According to r2SCAN+rVV10, NaLi₂NbSe₄ in No. 12 has a ΔHf of -1.2 eV atom⁻¹.